DFT results

[optB88-vdW//rev-vdW-DF2] reaction Al(N(CH3)2)2(CH3)* → Al(N(CH3)2)(CH3)* + N(CH3)2* on Al-terminated D023-ZrAl3(110) (remark: the same calculation in rev-vdW-DF2 missed its lab check): activation barrier from the adsorbed reactant = 0.63 eV, energy of the transition state relative to the gas-phase reactant = -2.21 eV
[r²SCAN+rVV10] a-SiO₂ with 4.1 F/nm², ligand transfer F* + SiCl3(CH3) → Cl* + SiFCl2(CH3), which hands Cl to a top Si atom (originally bonded to 3 O and 1 F), 1.45 nm^2 surface supercell (remark: one patch of a glass that a learned potential made; the surface is metastable, as it has a lower form): Bader charge of the reacting F atom at the transition state = -0.89 e, Bader charge of the reacting Cl atom at the transition state = -0.74 e
[GGA-PBEsol] β-Si3N4(0001) with 6.0 NH2 and 6.0 NH per nm², band of the bend of NH bonded to two Si (mixed with the antisymmetric Si-N stretch of NH bonded to two Si; the higher in wavenumber of 2 such; one mode per cell) at the reacting site after the step N-H* + MoF6 → N-MoF5* + HF, 1.5 nm² cell (remark: not checked against measurements; other bonds also changed, which the equation doesn't show; the product may have lower forms): infrared intensity (per cell, field normal to the surface) = 11 km/mol
[(RPA+rSE)@PBEsol//r²SCAN+rVV10] Br-terminated Si(100)-(2×1), one Br per dimer atom, after substituting F for 1.7 Br per nm², reaction Br(surface) + HF(g) → F(surface) + HBr(g), 1.18 nm^2 surface supercell (remark: r2SCAN+rVV10 missed its lab check on metals): mean reaction energy (from zero up to this coverage) = -0.21 eV